DFT results

DFT-r2SCAN predicts that SrMgAg2In2 (space group P-3m1) has a bulk resistivity × MFP, c direction of 32.98 10⁻¹⁶ Ω m².

DFT-r2SCAN predicts that Ag2AlGaO4 (space group P-6m2) (2/2 superlattice) (remark: doubtful) has a harmonic mean of the directional hole effective masses of 1.300 mₑ.

rVV10 predicts that SbAsS3 (space group Pmn21) has a mean atomic volume of 24.2 Å3/atom.

r2SCAN+D4 predicts that MgCdS2 (space group Pmmn) has a ⟨ε∞⟩ of 6.162 and a long-wavelength index of refraction (isotropic average) of 2.482.

DFT-PBEsol predicts that Ge5SSe3Te (space group R3m) ((0001) biaxial strain, ε = -0.5%) (remark: doubtful: it relaxed to a cell whose proportions differ from the given one's by over 8%) has an elastic strain energy of 0.387 meV/atom and an average in-plane stress (tensile positive) of -0.563 GPa.

optB88-vdW gives Rh2Cu3 (space group R-3m) (remark: doubtful: it includes the strain energy of another functional's geometry) an enthalpy of formation of 0.05 eV per atom.

DFT-r2SCAN gives MnCo2Sn3 (space group Cmmm) ((100) biaxial strain, ε = +1%) (remark: doubtful: the cells may be in different spin or electronic states, so their differences needn't come from the stated change) an elastic strain energy of 2.565 meV/atom and an average in-plane stress (tensile positive) of -0.935 GPa.

DFT-r2SCAN gives zinc-blende InSb (space group F-43m) a lattice thermal conductivity (κxx + κyy + κzz)/3 at room temperature of 16.02 W m-1 K-1 and an average κL at room temperature (isotopically pure) of 16.13 W m-1 K-1. As measured, it has a thermal conductivity of 16 W/(m K) (sphalerite, 300 K).

PET-OMat-S (machine-learned potential) predicts that Ba4MnZn3Ge4 (space group I-42m) has an incompressibility of 33 GPa.

DFT-r2SCAN gives WAs2 (space group C2/m) (+1% strain applied along the [010] axis) a lowest ω_opt(Γ) (< 0 if imaginary) of 121.2 cm-1.

DFT-PBEsol predicts that NaGaPH (space group P3m1) has an incompressibility of 39 GPa.

AM05 gives Mg4ZnO5 (space group C2/m) (remark: doubtful: it includes the strain energy of another functional's geometry) an enthalpy of formation of -2.49 eV per atom.